Formula  System  Functional  Remark  Formation energy (against H2O(g) and H2(g)) [eV]  Change in adsorption energy from the clean surface (positive if weaker) [eV]
oxygen adatom on nitrogen-precovered ruthenium (0001) (5.9 × 10¹⁴ N atoms/cm²)  1.02 nm² cell  rev-vdW-DF2  this method missed its lab check on clean surfaces  0.14  0.77